First-principles data

Q: What does r2SCAN+rVV10 give for Fr<sub>2</sub>NiCrS<sub>4</sub> (P-1, no. 2)?
A: The E<sub>form</sub> is -1.01 eV atom⁻¹.

Q: What does r2SCAN+rVV10 give for PuCl4 (Cmmm)?
A: The E<sub>form</sub> is -2.09 eV atom⁻¹.

Q: What does r2SCAN give for LiNd<sub>6</sub>O<sub>4</sub>(BO<sub>3</sub>)<sub>3</sub>F<sub>2</sub> (C2/c, no. 15)?
A: The E<sub>form</sub> is -3.45 eV atom⁻¹.

Q: What does r2SCAN give for Mn<sub>5</sub>Ru<sub>6</sub>Si (Immm, no. 71)?
A: The E<sub>form</sub> is -0.27 eV atom⁻¹.

Task: estimate the r2SCAN+rVV10 result for Ag3AuTe2 (P-1).
Answer: E<sub>form</sub> -0.07 eV atom⁻¹

Task: estimate the r2SCAN+rVV10 result for C<sub>10</sub>H<sub>8</sub>F<sub>6</sub>N<sub>8</sub>O (Cc, no. 9).
Answer: E<sub>form</sub> -0.53 eV atom⁻¹

Q: What does r2SCAN+rVV10 give for BeAl<sub>2</sub>Po<sub>4</sub> (I-4, no. 82)?
A: The E<sub>form</sub> is -0.23 eV atom⁻¹.

Q: What does r2SCAN give for IrAu2Sn4 (C2/m)?
A: The E<sub>form</sub> is -0.17 eV atom⁻¹.

Task: estimate the r2SCAN result for Ta<sub>4</sub>Mo<sub>3</sub>Ir (Pmmm, no. 47).
Answer: E<sub>form</sub> -0.36 eV atom⁻¹

Task: estimate the r2SCAN+U+rVV10 result for RbAgMn<sub>2</sub>Br<sub>8</sub> (P-3, no. 147).
Answer: E<sub>form</sub> -0.97 eV atom⁻¹

Q: What does r2SCAN+rVV10 give for C5H14AsF3O2P2 (P-1)?
A: The E<sub>form</sub> is -0.74 eV atom⁻¹.

Q: What does r2SCAN+rVV10 give for C11H16Cl2HgN4 (P-1)?
A: The E<sub>form</sub> is -0.14 eV atom⁻¹.

Q: What does r2SCAN give for PaMoO<sub>5</sub> (C2/c, no. 15)?
A: The E<sub>form</sub> is -2.93 eV atom⁻¹.

Q: What does r2SCAN give for Ti<sub>6</sub>MnGa<sub>3</sub> (P2<sub>1</sub>/m, no. 11)?
A: The E<sub>form</sub> is -0.36 eV atom⁻¹.

Task: estimate the r2SCAN result for Y<sub>3</sub>PdZn<sub>3</sub>Ge<sub>2</sub> (P-62m, no. 189).
Answer: E<sub>form</sub> -0.81 eV atom⁻¹

Task: estimate the r2SCAN result for NbVGaC (P6<sub>3</sub>mc, no. 186).
Answer: E<sub>form</sub> -0.56 eV atom⁻¹